{"formula": "La3KCs2S6", "sg": "No. 12", "xc": "GGA-PBEsol", "remark": "doubtful", "CBM effective mass [m₀]": 0.60}